Calculated properties

HSE06 gives the Pt-Al-Sn compound PtAlSn in F-43m (remark: without LO-TO splitting) a top optical phonon of 223 cm-1.
r²SCAN predicts that ordered Ge$_{0.5}$Si$_{0.5}$SSe in C2 (remark: without LO-TO splitting) has a top optical phonon of 518 cm-1.
HSE06 predicts that the gold nickel antimonide AuNiSb in F-43m (remark: without LO-TO splitting) has a top optical phonon of 211 cm-1.
HSE06 predicts that the strontium lanthanum gold phosphide SrLaAu$_2$P$_2$ in P-3m1 (remark: without LO-TO splitting) has a top optical phonon of 255 cm-1.